Q: What does PET-MAD-S 1.6 (machine-learned potential) give for a neutral S vacancy defect (site 4 of 4) in NbWS2Se2 (space group Cm) (24-atom cell, from the pure elements) (remark: doubtful: it includes the strain energy of another functional's geometry)?
A: The formation enthalpy is 3.85 eV.

Task: estimate the PBEsol result for PtAl4Ge (space group P4/mmm).
Answer: bulk modulus K 104 GPa

Q: What does PET-MAD-S 1.6 (machine-learned potential) give for a two-dimensional (2D) nanosheet of Sc2SbAsSTe5?
A: The E_mix (reference: Sc2Sb2STe5 and Sc2As2STe5 sheets of the same type) is 5.502 meV per atom.

Task: estimate the PBEsol result for Hf replacing Mo (next to 9 Ge) in TaMo3Ge7Si (space group Pm) (1 in 6).
Answer: substitution energy E_sub 0.02 eV

Task: estimate the HSE06 result for Mg2C3 (magnesium sesquicarbide) (space group C2/m).
Answer: calculated largest energy gap near the Fermi level 2.325 eV and calculated energy gap between occupied and unoccupied states 2.325 eV

Q: What does HSEsol give for Mg2Ag3In (space group Cmmm)?
A: The D(E) averaged from about 0.4 eV below to about 0.4 eV above E_F is 0.208 states/eV per atom.

Q: What does rev-vdW-DF2 give for Nb replacing Ta in HfZrTaSe6 (space group P3m1) (1 in 4) (remark: doubtful: it includes the strain energy of another functional's geometry)?
A: The substitution energy E_sub is -0.09 eV.

Task: estimate the PBEsol result for a neutral Ta vacancy defect in Ti6TaSiC4 (space group P-6m2) (48-atom cell).
Answer: D(E) averaged from about 0.4 eV below to about 0.4 eV above E_F 0.407 states/eV per atom